{"compound": "Nb3Pd", "space_group": "Pm-3n", "method": "r2SCAN", "net spin moment [μB per atom]": 0.00}
{"compound": "AcHf2N3", "space_group": "P-3m1", "method": "r2SCAN", "net spin moment [μB per atom]": 0.00}
{"compound": "LiZr3In4", "space_group": "P4/mmm", "method": "PBEsol", "net spin moment [μB per atom]": 0.00}
{"compound": "NaCaBe2(BO3)2F", "space_group": "Cc", "method": "r2SCAN", "net spin moment [μB per atom]": 0.00}
{"compound": "ZrNb3C4", "space_group": "I4/mmm", "method": "r2SCAN", "net spin moment [μB per atom]": 0.00}
{"compound": "CsLuCdTe3", "space_group": "Cmcm", "method": "HSE06", "net spin moment [μB per atom]": 0.00}
{"compound": "Mg30CoAlO32", "space_group": "P4/mmm", "method": "r2SCAN+U", "remark": "the magnetic order is undecided", "net spin moment [μB per atom]": 0.03}
{"compound": "Ag3V2O8", "space_group": "P-1", "method": "r2SCAN+U", "net spin moment [μB per atom]": 0.00}
{"compound": "BaSiTeO6", "space_group": "P312", "method": "r2SCAN", "net spin moment [μB per atom]": 0.00}
{"compound": "AlSiCN", "space_group": "Pca21", "method": "HSE06", "net spin moment [μB per atom]": 0.00}
{"compound": "Ag2In2Te3Se", "space_group": "C2", "method": "r2SCAN+rVV10", "net spin moment [μB per atom]": 0.00}
{"compound": "BiThTe", "space_group": "P4/nmm", "method": "r2SCAN+rVV10", "net spin moment [μB per atom]": 0.00}
{"compound": "Sr3N2", "space_group": "Ia-3", "method": "r2SCAN", "net spin moment [μB per atom]": 0.00}
{"compound": "Cd4TeSeS2", "space_group": "I-42m", "method": "HSE06", "net spin moment [μB per atom]": 0.00}
{"compound": "K2Ag5In4", "space_group": "Fmmm", "method": "r2SCAN", "net spin moment [μB per atom]": 0.00}
{"compound": "SnGeS3", "space_group": "P21/c", "method": "r2SCAN+rVV10", "net spin moment [μB per atom]": 0.00}
{"compound": "Y2AlTe", "space_group": "Cmcm", "method": "HSE06", "net spin moment [μB per atom]": 0.00}
{"compound": "Ba3SiO5", "space_group": "I4/mcm", "method": "r2SCAN", "net spin moment [μB per atom]": 0.00}
{"compound": "IrAu7", "space_group": "Fm-3m", "method": "r2SCAN", "net spin moment [μB per atom]": 0.00}
{"compound": "Cu3In", "space_group": "Pmmn", "method": "r2SCAN", "net spin moment [μB per atom]": 0.00}
{"compound": "FePd6", "space_group": "R-3m", "method": "r2SCAN", "remark": "the magnetic order is undecided", "net spin moment [μB per atom]": 0.68}
{"compound": "Bi2As2S3", "space_group": "R-3m", "method": "optB86b-vdW", "net spin moment [μB per atom]": 0.00}
{"compound": "PbGa2O4", "space_group": "Ama2", "method": "HSE06", "net spin moment [μB per atom]": 0.00}
{"compound": "Hf2BN", "space_group": "Cmcm", "method": "rev-vdW-DF2", "net spin moment [μB per atom]": 0.00}
{"compound": "Ca7Tl2AlO2", "space_group": "Amm2", "method": "vdW-DF-cx", "net spin moment [μB per atom]": 0.00}
{"compound": "Mo3Si", "space_group": "P42/nbc", "method": "r2SCAN", "net spin moment [μB per atom]": 0.00}
{"compound": "Nb3SeS3", "space_group": "P21/m", "method": "r2SCAN+rVV10", "net spin moment [μB per atom]": 0.00}
{"compound": "gamma-In2Se3", "method": "r2SCAN+rVV10", "net spin moment [μB per atom]": 0.00}
{"compound": "NaAg3HfTe4", "space_group": "P-43m", "method": "r2SCAN", "net spin moment [μB per atom]": 0.00}
{"compound": "Na3Ag3Ga8", "space_group": "Immm", "method": "r2SCAN", "net spin moment [μB per atom]": 0.00}
{"compound": "BeHfTe", "space_group": "Cmcm", "method": "optB86b-vdW", "net spin moment [μB per atom]": 0.00}
{"compound": "Ca2HgZnS4", "space_group": "I-42m", "method": "r2SCAN", "net spin moment [μB per atom]": 0.00}